Computed values

| Compound | Symmetry | Case | Theory | Remark | Result |
|---|---|---|---|---|---|
| BaSrZr2O6 | P4/mmm | - | DFT-PBE | - | wavenumber of the lowest-lying optical phonon at the Brillouin zone centre (negative if imaginary) -34.73 cm⁻¹ |
| ScInN2 | R-3m | -1.5% uniaxial strain along [0001] | DFT-PBEsol | - | wavenumber of the lowest-lying optical phonon at the Brillouin zone centre (negative if imaginary) 140.0 cm⁻¹; average electronic part of the relative permittivity 9.076 |
| SnSe2 | - | 2D form, uniaxial strain of +2.4% in the sheet plane, transverse to the shortest primitive vector | PET-OMat-S (machine-learned potential) | - | wavenumber of the lowest-lying optical phonon at the Brillouin zone centre (negative if imaginary) 102.3 cm⁻¹ |
| ordered Cd0.5Zn0.5O | P4/mmm | - | DFT-PBE | - | wavenumber of the lowest-lying optical phonon at the Brillouin zone centre (negative if imaginary) -120.2 cm⁻¹ |
| HfTaNb4N6 | P3m1 | - | PET-OMat-S (machine-learned potential) | - | wavenumber of the lowest-lying optical phonon at the Brillouin zone centre (negative if imaginary) 75.01 cm⁻¹ |
| Zn2HgS3 | P3m1 | - | Stillinger-Weber (force field) | - | wavenumber of the lowest-lying optical phonon at the Brillouin zone centre (negative if imaginary) 33.43 cm⁻¹ |
| Pt3Te2 | - | 2D form, biaxial in-plane strain ε = -2% | DFT-PBE | - | wavenumber of the lowest-lying optical phonon at the Brillouin zone centre (negative if imaginary) 36.79 cm⁻¹ |
| GeCuPF | P4/mmm | - | PET-MAD-S 1.6 (machine-learned potential) | - | wavenumber of the lowest-lying optical phonon at the Brillouin zone centre (negative if imaginary) -201.9 cm⁻¹ |
| AlB2-type ZrB2 | - | - | DFT-PBE | - | wavenumber of the lowest-lying optical phonon at the Brillouin zone centre (negative if imaginary) 451.1 cm⁻¹ |
| GeSi3 | P-6m2 | +0.75% biaxial strain in the (11-20) plane | Tersoff (force field) | - | wavenumber of the lowest-lying optical phonon at the Brillouin zone centre (negative if imaginary) 86.74 cm⁻¹ |
| RhPt | R-3m | +3.6% shear strain between [1-100] and [11-20] | DFT-PBEsol | - | wavenumber of the lowest-lying optical phonon at the Brillouin zone centre (negative if imaginary) 121.7 cm⁻¹ |
| Pb2ZrHfO6 | P4/mmm | - | SevenNet-0 (machine-learned potential) | - | wavenumber of the lowest-lying optical phonon at the Brillouin zone centre (negative if imaginary) -168.0 cm⁻¹ |
| Mg3CdZn2Se6 | P3m1 | - | DFT-PBEsol | - | wavenumber of the lowest-lying optical phonon at the Brillouin zone centre (negative if imaginary) 22.77 cm⁻¹ |
| NbS2 | - | 2D form, biaxial in-plane strain ε = +1% | GFN1-xTB (tight binding) | - | wavenumber of the lowest-lying optical phonon at the Brillouin zone centre (negative if imaginary) 181.1 cm⁻¹ |
| LiAlH4 | P-43m | (110) in-plane biaxial strain of -0.75% | DFT-PBEsol | - | wavenumber of the lowest-lying optical phonon at the Brillouin zone centre (negative if imaginary) 238.3 cm⁻¹; average electronic part of the relative permittivity 3.400 |
| ordered W0.5Mo0.5Se2 | - | 2D form, biaxial in-plane strain ε = +2% | PET-MAD-S 1.6 (machine-learned potential) | - | wavenumber of the lowest-lying optical phonon at the Brillouin zone centre (negative if imaginary) 98.68 cm⁻¹ |
| Cs2TaNbO6 | P4/mmm | - | DFT (LDA) | - | wavenumber of the lowest-lying optical phonon at the Brillouin zone centre (negative if imaginary) -308.6 cm⁻¹ |
| SnCdTe2 | P4/mmm | - | DFT-r2SCAN | - | wavenumber of the lowest-lying optical phonon at the Brillouin zone centre (negative if imaginary) 23.20 cm⁻¹ |
| Ru | - | at a pressure of 8 GPa | DFT-PBEsol | - | wavenumber of the lowest-lying optical phonon at the Brillouin zone centre (negative if imaginary) 202.6 cm⁻¹ |
| La2FeBiO6 | R-3 | - | CHGNet 0.3.0 (machine-learned potential) | not the ground state | wavenumber of the lowest-lying optical phonon at the Brillouin zone centre (negative if imaginary) -32.25 cm⁻¹ |
| rhombohedral GeTe | - | (0001) in-plane biaxial strain of +1.5% | PET-OMAD-S (machine-learned potential) | - | wavenumber of the lowest-lying optical phonon at the Brillouin zone centre (negative if imaginary) 48.14 cm⁻¹ |
| hexagonal close-packed Ag | - | - | PBE+rVV10L | - | wavenumber of the lowest-lying optical phonon at the Brillouin zone centre (negative if imaginary) 67.89 cm⁻¹ |
| BN | - | 2D form | PET-OMAD-S (machine-learned potential) | - | wavenumber of the lowest-lying optical phonon at the Brillouin zone centre (negative if imaginary) 764.7 cm⁻¹ |
| ZrGeO4 | P4/mmm | - | MACE-MPA-0 (machine-learned potential) | - | wavenumber of the lowest-lying optical phonon at the Brillouin zone centre (negative if imaginary) -306.8 cm⁻¹ |